Calculated properties

Task: estimate the r2SCAN+U+rVV10 result for Ni2LiNaI2O12 (P2, no. 3).
Answer: net magnetic moment 0.0 μB per atom

Task: estimate the HSE06 hybrid DFT result for Bi2Au4O5 (Pnna).
Answer: net magnetic moment 0.0 μB per atom

Q: What does r2SCAN+rVV10 give for PdSeS (P212121, no. 19)?
A: The net magnetic moment is 0.0 μB per atom.

Q: What does HSEsol give for Cs7MnPd4I24 (Cm)?
A: The net magnetic moment is 0.1 μB per atom.

Q: What does r2SCAN+rVV10 give for Sn4TeS3 (Pm)?
A: The net magnetic moment is 0.0 μB per atom.

Task: estimate the r2SCAN meta-GGA result for AlW (P4/nmm, no. 129).
Answer: net magnetic moment 0.0 μB per atom

Task: estimate the HSE06 hybrid DFT result for CdCu8Sr15O24 (C2, no. 5) (remark: the magnetic order is undecided).
Answer: net magnetic moment 0.0 μB per atom

Q: What does r2SCAN meta-GGA give for YBa3B9O18 (P63/m, no. 176)?
A: The net magnetic moment is 0.0 μB per atom.

Q: What does r2SCANh give for LaBi7Ti16O44 (P1)?
A: The net magnetic moment is 0.0 μB per atom.

Task: estimate the rev-vdW-DF2 result for ZnNdI (P-3m1, no. 164) (remark: 4f moments left out; the magnetic order is undecided).
Answer: net magnetic moment 0.1 μB per atom

Q: What does DFT (PBEsol) give for Sc5Ge3 (P63/mcm)?
A: The net magnetic moment is 0.0 μB per atom.

Q: What does r2SCAN+rVV10 give for Ag16Cd7Ge8WTe8Se24 (P1)?
A: The net magnetic moment is 0.0 μB per atom.

Q: What does r2SCAN+rVV10 give for Hg3Te2Se (Imm2, no. 44)?
A: The net magnetic moment is 0.0 μB per atom.

Task: estimate the r2SCAN meta-GGA result for CoYSi (P4/nmm, no. 129).
Answer: net magnetic moment 0.0 μB per atom

Task: estimate the B3LYP result for AlSi28C3 (I-43m, no. 217).
Answer: net magnetic moment 0.0 μB per atom

Q: What does r2SCAN+rVV10 give for CdBeTe2 (I-42d)?
A: The net magnetic moment is 0.0 μB per atom.

Task: estimate the r2SCAN meta-GGA result for CoS (cobalt(II) sulfide) (F-43m, no. 216).
Answer: net magnetic moment 0.0 μB per atom

Task: estimate the r2SCAN+rVV10 result for Ru2RbS2 (I4/mmm, no. 139).
Answer: net magnetic moment 0.0 μB per atom

Task: estimate the r2SCAN meta-GGA result for GaScCa2O5 (Ima2, no. 46).
Answer: net magnetic moment 0.0 μB per atom

Q: What does DFT (PBEsol) give for PdSc7Hf16N16 (Fmmm)?
A: The net magnetic moment is 0.0 μB per atom.

Task: estimate the r2SCAN meta-GGA result for double perovskite UZnBa2O6.
Answer: net magnetic moment 0.0 μB per atom

Task: estimate the r2SCAN+U result for MgFe2O9As2 (Pnma, no. 62).
Answer: net magnetic moment 0.0 μB per atom

Task: estimate the r2SCAN meta-GGA result for Nb4BaO6 (P4/mmm, no. 123).
Answer: net magnetic moment 0.0 μB per atom

Q: What does r2SCAN meta-GGA give for Sn3Sc10Te3 (P-62m, no. 189)?
A: The net magnetic moment is 0.2 μB per atom.